DFT results

crystal; case; functional; remark; max. height of film O above the film's terminating cation layer [Å]
orthorhombic (Pca2_1) ZrO2(001) ferroelectric capacitor with Mo(110) electrodes at zero bias; 8 cation planes thick, bcc Mo strained to fit the film, abrupt single-domain model, polarization counted from cubic fluorite, with 1/2 O removed and 1/2 F added for each outermost cation at its top interface, polarized away from the top interface, at the interface that the polarization points away from; r2SCAN+rVV10; not checked against measurements; 1.39